First-principles data

| Formula | Case | Functional | Remark | Result |
|---|---|---|---|---|
| shorted metal/ferroelectric/metal capacitor with a tetragonal BaTiO3 (001) film (space group P4mm) between a SrO-ended SrRuO3(001) bottom contact and an Ir(001) top contact | 17 cation planes thick, ending in TiO2, cubic perovskite SrRuO3 and fcc Ir strained to fit the film, abrupt single-domain model, polarized away from the top interface, at the interface that the polarization points away from | r²SCAN+rVV10 | not checked against measurements | number of contacts per unit area between film O and electrode Ir atoms 12.7 per nm²; closest O(film)···Ir(electrode) contact 2.05 Å; mean interfacial bond length between film O and electrode Ir 2.05 Å; number of contacts per unit area between film Ti and electrode Ir atoms 25.4 per nm²; closest Ti(film)···Ir(electrode) contact 2.87 Å; mean interfacial bond length between film Ti and electrode Ir 2.87 Å |
| zero-bias (short-circuit) capacitor with Ir(110) contacts on both sides of a P21/c Hf0.5Zr0.5O2(001) layer | 8 cation planes thick, ordered alloy, clamped to the polar phase's lattice, twofold axis a along the polar phase's long axis, fcc Ir strained to fit the film, abrupt single-domain model, at the wider of its two interfaces | r²SCAN+rVV10 | not checked against measurements | number of contacts per unit area between film O and electrode Ir atoms 6.3 per nm²; closest O(film)···Ir(electrode) contact 1.93 Å; mean interfacial bond length between film O and electrode Ir 2.02 Å; number of contacts per unit area between film Hf and electrode Ir atoms 11.4 per nm²; closest Hf(film)···Ir(electrode) contact 2.82 Å; mean interfacial bond length between film Hf and electrode Ir 3.23 Å |